DFT results

compound & symmetry & case & functional & energy of formation [eV] \\
\hline
Al3InO6 & #8 & neutral oxygen-site vacancy (next to 3 Al), 30-atom supercell, elemental reference states & PBEsol & 6.7 \\